Sc dissolved in Pt at 500 K
functional: r²SCAN
grain boundary segregation free energy: -0.119 eV
minimum segregation energy: -0.315 eV
ΔV per solute atom: 2.056 Å³

Zn dissolved in Ag at 550 K
functional: r²SCAN
grain boundary segregation free energy: -0.160 eV
minimum segregation energy: -0.273 eV
ΔV per solute atom: -3.119 Å³

Si dissolved in Rh at 700 K
functional: r²SCAN
grain boundary segregation free energy: -0.777 eV
minimum segregation energy: -0.989 eV
ΔV per solute atom: -1.770 Å³

In dissolved in Ti at 750 K
functional: r²SCAN
grain boundary segregation free energy: -0.310 eV
minimum segregation energy: -0.322 eV
ΔV per solute atom: 3.718 Å³